Simulation summary

MgZnSiO4 (Imma); DD-RSH-CAM with spin-orbit coupling; calculated minimum direct energy gap less the fundamental gap with the dielectric-dependent range-separated hybrid DD-RSH-CAM 0.00 eV
Be$_{4}$HgI$_{10}$ (No. 82); DD-RSH-CAM with spin-orbit coupling; calculated minimum direct energy gap less the fundamental gap with the dielectric-dependent range-separated hybrid DD-RSH-CAM 0.05 eV
AlAcO$_{3}$ (No. 221); DD-RSH-CAM with spin-orbit coupling; calculated minimum direct energy gap less the fundamental gap with the dielectric-dependent range-separated hybrid DD-RSH-CAM 0.00 eV
Cd2SiTe2Se2 (C2); DD-RSH-CAM with spin-orbit coupling; calculated minimum direct energy gap less the fundamental gap with the dielectric-dependent range-separated hybrid DD-RSH-CAM 0.05 eV
Al$_{2}$CuSi$_{2}$As$_{5}$ (No. 1); DD-RSH-CAM with spin-orbit coupling; calculated minimum direct energy gap less the fundamental gap with the dielectric-dependent range-separated hybrid DD-RSH-CAM 0.05 eV
As2Te2S (R-3m); DD-RSH-CAM with spin-orbit coupling; calculated minimum direct energy gap less the fundamental gap with the dielectric-dependent range-separated hybrid DD-RSH-CAM 0.04 eV
wurtzite AlSb; DD-RSH-CAM with spin-orbit coupling; calculated minimum direct energy gap less the fundamental gap with the dielectric-dependent range-separated hybrid DD-RSH-CAM 0.00 eV
Al2Ti3Si2O13 (P312); DD-RSH-CAM; calculated minimum direct energy gap less the fundamental gap with the dielectric-dependent range-separated hybrid DD-RSH-CAM 0.15 eV
CaO2 (Pa-3); DD-RSH-CAM; calculated minimum direct energy gap less the fundamental gap with the dielectric-dependent range-separated hybrid DD-RSH-CAM 0.02 eV
B6O (R-3m); DD-RSH-CAM; calculated minimum direct energy gap less the fundamental gap with the dielectric-dependent range-separated hybrid DD-RSH-CAM 0.00 eV
SrLiP (No. 194); DD-RSH-CAM with spin-orbit coupling; calculated minimum direct energy gap less the fundamental gap with the dielectric-dependent range-separated hybrid DD-RSH-CAM 0.10 eV
NaAsS$_{2}$ (No. 9); DD-RSH-CAM with spin-orbit coupling; calculated minimum direct energy gap less the fundamental gap with the dielectric-dependent range-separated hybrid DD-RSH-CAM 0.00 eV